Compound, Space group, Functional, Result
RbNaVI6, P312, r2SCAN+U+rVV10, "theoretical smallest direct band-gap energy E_g,dir 0.48 eV; theoretical E_g^SOC 0.19 eV"
LaAg(SO4)2, P-1, GW (G0W0@r2SCAN), "theoretical smallest direct band-gap energy E_g,dir 7.35 eV; renormalisation factor Z at the valence-band maximum 0.80; quasiparticle weight at the conduction band minimum 0.85; theoretical E_g^SOC 7.11 eV; theoretical spin-orbit-corrected direct band-gap energy 7.20 eV"
Nb2O2F3, C2/c, DFT (r2SCAN), "theoretical smallest direct band-gap energy E_g,dir 0.67 eV"
V2WSe4S2, P3m1, hybrid DFT (HSE06), "theoretical smallest direct band-gap energy E_g,dir 1.18 eV; theoretical E_g^SOC 0.73 eV"